Calculated properties

PBEsol gives WCoNi2 in #139 an elastic constant C13 of 214.7 GPa, an elastic constant C33 of 415.4 GPa, an elastic constant C44 of 164.5 GPa, a Poisson's ratio (Voigt–Reuss–Hill average) of 0.310, an aggregate compressional wave velocity VP of 5.866 km/s and an isotropic aggregate VS of 3.076 km/s.
PBEsol gives Hf2ZrFe6Al3 in Immm a magnetic moment of 0.22 Bohr magnetons per atom.
r2SCAN+D3(BJ) predicts that AgPbI3 in Cmc21 has a lattice parameter along the a axis of 4.642 Å, a lattice constant b of 23.03 Å, a cell parameter along the c axis of 7.435 Å, a crystal density of 5.814 g/cc, a nearest-neighbor distance averaged over all atoms of 2.896 Å and an avg. interlayer spacing of 11.52 Å.
vdW-DF-C09 predicts that a Cu_i^0 center in BaSe2O5 (barium diselenite) in #15 (32-atom supercell, referenced to the pure elements) (remark: doubtful: it includes the strain energy of another functional's geometry) has a ΔEf of 1.25 eV.
HSE12s gives a thin (100)-oriented layer of Ca2CuFeO3S (roughly 8 angstroms thick) a largest local magnetic moment (spin contribution) of 4.253 Bohr magnetons.
PBEsol predicts that a (001) film of Ti5O2 (about 8 Å thick, with V for the outermost Ti) has an electronic density of states near the Fermi level (within about 0.2 eV) of 0.855 states/eV per atom.
PBEsol gives Ag5Cu3 in #25 a calculated band gap of 0.00 eV.
r2SCAN predicts that a neutral S vacancy in KBiSSe in R3m (28-atom cell) has a calculated largest eigenvalue gap in the neighborhood of the Fermi level of 1.092 eV and a calculated HOMO-LUMO energy gap ΔEHL of 1.092 eV.
r2SCAN gives Sr2Cu6As5 in #139 a lattice parameter along the a axis of 4.213 Å, a cell parameter along the c axis of 26.21 Å, a crystal density of 6.647 g/cc, a nearest-neighbor distance averaged over all atoms of 2.592 Å and a minimum atomic pair distance r_min of 2.474 Å.
HSE06 predicts that a Va_C^0 center in Sc4CuC2Sb in #187 (32-site supercell) has an electronic density of states near the Fermi level (within about 0.4 eV) of 0.477 states/eV per atom.
HSE06 gives NbNi2Al5 in #139 an electronic density of states near the Fermi level (within about 0.2 eV) of 0.190 states/eV per atom.
PET-OMAD-S (machine-learned potential) gives the (11-20) Ti4GaAlN2 surface in #187 (4.5 Å thick film) an E_surf of 2.34 J/m2.